{"compound": "Y2Sc2InN5", "space_group": "I4/mmm", "system": "-0.8% biaxial strain in the (001) plane", "method": "GGA-PBEsol", "strain along the (001) plane normal [%]": 0.502}
{"compound": "Cd5Co5Sr2", "space_group": "P-6m2, #187", "method": "SevenNet-l3i5 (machine-learned potential)", "ΔHf [eV per atom]": 0.07}
{"compound": "Al4C2Si", "space_group": "R3m, #160", "method": "PET-OMat-S (machine-learned potential)", "volume [Å^3/atom]": 14.0}
{"compound": "Ag3Zn3Sn2", "space_group": "Pmm2", "system": "+3.38% shear strain between [010] and [001]", "method": "PET-MAD-S 1.6 (machine-learned potential)", "remark": "doubtful: it relaxed to a cell whose proportions differ from the given one's by over 8%", "energy relative to the unstrained structure [meV atom⁻¹]": -0.259, "shear stress [GPa]": -0.083}
{"compound": "Mn3NiN", "space_group": "P-4m2", "system": "+2.4% biaxial strain in the (001) plane", "method": "SevenNet-l3i5 (machine-learned potential)", "remark": "doubtful", "energy relative to the unstrained structure [meV atom⁻¹]": 7.988, "direction-averaged in-plane stress σip (positive for tension) [GPa]": 5.461}
{"compound": "VZrTi2Si4", "space_group": "Pmmm, #47", "method": "r²SCAN", "ΔHf [eV per atom]": -0.44}
{"compound": "Al3Ga2InN6", "space_group": "Pm, #6", "method": "MACE-MPA-0 (machine-learned potential)", "lowest q = 0 optical phonon frequency ν_opt (minus sign if imaginary) [cm⁻¹]": 96.48}
{"compound": "Al2LuLaO6", "space_group": "R32, #155", "method": "GGA-PBE", "lowest q = 0 optical phonon frequency ν_opt (minus sign if imaginary) [cm⁻¹]": -116.6, "average electronic part of the relative permittivity": 4.329, "directionally averaged long-wavelength refractive index": 2.081, "birefringence n∥ − n⊥ relative to the optic axis": -0.039}
{"compound": "Ru3Ir", "space_group": "P-3m1", "system": "-2% biaxial strain in the (11-20) plane", "method": "vdW-DF-cx", "electronic DOS in a window of about ±0.2 eV centered on the Fermi energy [states/eV per atom]": 0.803}
{"compound": "NbSbBr", "space_group": "P3m1", "system": "-0.5% biaxial strain in the (0001) plane", "method": "vdW-DF-cx", "volume [Å^3/atom]": 23.7}
{"compound": "Ti2SrBaO6", "space_group": "P4/mmm, #123", "system": "ε_[001] = +0.5%, uniaxial", "method": "GGA-PBE", "unit cell dimension a [Å]": 3.983, "c-axis length [Å]": 8.012, "crystal density [g/cm3]": 5.443, "mean NN distance [Å]": 2.148, "shortest center-to-vertex distance in the Ba coordination polyhedron [Å]": 2.817, "maximum first-shell bond length around barium [Å]": 2.874}
{"compound": "Mg2Zn2SSe3", "space_group": "P3m1", "system": "+1% biaxial strain in the (0001) plane", "method": "GGA-PBEsol", "remark": "without LO-TO splitting", "highest-frequency Γ mode without LO–TO splitting [cm⁻¹]": 332}
{"compound": "fcc Ag", "method": "GGA-PBE", "Fermi-surface average of vF [10⁵ m/s]": 13.91, "Hill shear modulus [GPa]": 27.67, "VRH Young's modulus [GPa]": 75.49, "C11 [GPa]": 112.5, "C12 [GPa]": 82.71, "C44 [GPa]": 41.84, "lab value": "shear modulus 30.3 GPa (293 K, isotropic aggregate), Young's modulus 75.8 GPa (fcc), C11 124 GPa (fcc, 298 K), C12 93.4 GPa (A1, single crystal, 298 K, adiabatic), C44 46.1 GPa (single crystal)"}
{"compound": "Hg2CdMgTe4", "space_group": "Pmm2, #25", "system": "ε_[001] = -0.75%, uniaxial", "method": "r²SCAN", "unit cell dimension a [Å]": 4.655, "unit-cell parameter b [Å]": 9.300, "c-axis length [Å]": 6.459, "crystal density [g/cm3]": 6.226, "mean NN distance [Å]": 2.817, "shortest center-to-vertex distance in the Hg coordination polyhedron [Å]": 2.844}
{"compound": "AlInPAs", "space_group": "P3m1, #156", "method": "GW (G0W0 from PBE)", "calculated Eg^dir [eV]": 1.101}
{"compound": "NbTiC2", "space_group": "P4/mmm, #123", "method": "revPBE", "electronic DOS in a window of about ±0.2 eV centered on the Fermi energy [states/eV per atom]": 0.329, "Fermi-surface average of vF [10⁵ m/s]": 6.146, "Hill shear modulus [GPa]": 204.6, "VRH Young's modulus [GPa]": 490.8, "C11 [GPa]": 535.7, "C12 [GPa]": 169.3}
{"compound": "CrVSe2", "space_group": "C2/m, #12", "method": "GGA-PBE", "shortest center-to-vertex distance in the Se coordination polyhedron [Å]": 2.563, "maximum first-shell bond length around selenium [Å]": 2.676}
{"compound": "Zr4CaO8", "space_group": "R-3m, #166", "method": "SevenNet-0 (machine-learned potential)", "C44 [GPa]": 15.80, "isotropic Poisson ratio (VRH)": 0.303, "longitudinal wave speed cL in a polycrystal [km/s]": 4.787, "S-wave velocity of the polycrystalline material [km/s]": 2.546, "Debye temperature from elastic constants [K]": 339.0}
{"compound": "SnGeSi2O8", "space_group": "Imm2, #44", "method": "GGA-PBEsol", "direction-averaged hole mass mh (harmonic mean) [m_e]": 1.316, "Hill shear modulus [GPa]": 128.7, "VRH Young's modulus [GPa]": 327.1, "isotropic Poisson ratio (VRH)": 0.270, "longitudinal wave speed cL in a polycrystal [km/s]": 8.573}
{"compound": "hexagonal Gd2O3", "space_group": "P-3m1, #164", "method": "PBEsol0", "magnetization M [μB per atom]": 2.80}
{"compound": "Ba2RuSnO6", "space_group": "P4/mmm", "system": "on the lattice of Sr2RuSnO6", "method": "GGA-PBEsol", "calculated E_gap [eV]": 0.00}
{"compound": "Ga6Al2Te3Se3S2", "space_group": "Pm, #6", "system": "at 6 GPa", "method": "PBE+D3(BJ)", "volume [Å^3/atom]": 22.7}
{"compound": "AlGaP2", "space_group": "P3m1, #156", "method": "PET-OMAD-S (machine-learned potential)", "bulk modulus B0 [GPa]": 80}
{"compound": "trirutile Cr2TeO6", "system": "+0.75% (001) biaxial strain", "method": "LDA+U", "remark": "not the ground state", "magnetization M [μB per atom]": 0.67}